PBEsol gives F at the asymmetric Σ75 52.2° GB with planes (3 -4 0)/(2 -11 10) in face-centred cubic Ir (lowest-energy structure located, 3.61 solutes per nm²) (remark: not checked against measurements; the solute changed the boundary's structure) a mean E_seg per solute from the lowest-energy site in bulk Ir, negative if bound of -2.76 eV.